DFT results

- amorphous SiO2 with 4.1 OH per nm², reaction [C2H2N3]* + Mo(CO)6 → [C2H2N3]Mo(CO)5* + CO at a full inhibitor layer of 1,2,4-triazole (bound by triazole + OH* → C2H2N3* + H2O; 3.4 per nm²), 1.45 nm² cell: r2SCAN+rVV10 (remark: not checked against measurements; an unconfirmed saddle; one patch of a glass that a learned potential made; the slab has a lower form) ΔE‡ relative to the separated reactants 0.80 eV, reaction barrier from the adsorbed state 1.41 eV
- bare (0001) face of ruthenium, reaction HfCp(NMe2)3 → C11H22HfN3* + H* (by C-H scission; HfCp(NMe2)3 = (cyclopentadienyl)tris(dimethylamido)hafnium) at a full inhibitor layer of 3-hexyne (bound by hexyne → C6H9* + ½ H2; 3.2 per nm²), simulation cell cross-section 1.57 nm²: rev-vdW-DF2//r2SCAN+rVV10 (remark: not checked against measurements) ΔE‡ relative to the separated reactants 1.27 eV, reaction barrier from the adsorbed state 2.00 eV, change in transition-state energy on inhibition, inhibited minus uninhibited, most favourable site on each surface 3.60 eV
- NH₂/NH-terminated amorphous Si₃N₄ (4.3 NH₂/nm², 4.3 NH/nm²), reaction [C11H19O2]* + Mo(CO)6 → [C11H19O2]Mo(CO)5* + CO at a full inhibitor layer of 2,2,6,6-tetramethyl-3,5-heptanedione (enol) (bound by Hthd + NH2* → C11H19O2* + NH3; 1.7 per nm²), simulation cell cross-section 1.16 nm²: optB88-vdW//r2SCAN+rVV10 (remark: not checked against measurements; its edge-sharing tetrahedra may be unusually reactive; one patch of a glass that a learned potential made; the slab has a lower form) ΔE‡ relative to the separated reactants 1.41 eV, reaction barrier from the adsorbed state 2.00 eV, reaction energy with the products still adsorbed, referenced to the separated reactants 1.06 eV, overall energy change of reaction from isolated reactants to isolated products 1.09 eV
- amorphous Al₂O₃ with 7.2 OH/nm², reaction [C2H3O2]* + AlMe3 → Me* + [C2H3O2]AlMe2* (AlMe3 = trimethylaluminium) at a full inhibitor layer of acetic acid (bound by AcOH + OH* → C2H3O2* + H2O; 5.4 per nm²), less one molecule per cell,, simulation cell cross-section 1.11 nm²: optB88-vdW//r2SCAN+rVV10 (remark: not checked against measurements; one patch of a glass that a learned potential made; the reference layer relaxed to a lower form; the slab has a lower form) ΔE‡ relative to the separated reactants 0.36 eV, reaction barrier from the adsorbed state 1.86 eV
- bare (110) face of tungsten, reaction HfCl4 → HfCl3* + Cl* at a full inhibitor layer of trimethoxy(phenyl)silane (bound by SiPh(OMe)3 → SiC9H13O3* + ½ H2; 1.3 per nm²), less one molecule per cell,, simulation cell cross-section 1.48 nm²: r2SCAN+rVV10 (remark: not checked against measurements) ΔE‡ relative to the separated reactants -3.07 eV, reaction barrier from the adsorbed state 0.07 eV, change in transition-state energy on inhibition, inhibited minus uninhibited, most favourable site on each surface -0.05 eV, reaction energy with the products still adsorbed, referenced to the separated reactants -3.21 eV